Computed values

| formula | case | theory | remark | impurity segregation energy at the most favourable site with respect to a substitutional lattice site in bulk NiSi$_2$ (negative = exothermic) [eV] |
|---|---|---|---|---|
| W on the Ni sublattice at the Σ5 (210)[001] symmetric tilt GB of NiSi$_2$ with the fluorite structure | solute coverage of one atom per 1.30 nm² | DFT (r2SCAN) | not checked against measurements | -1.72 |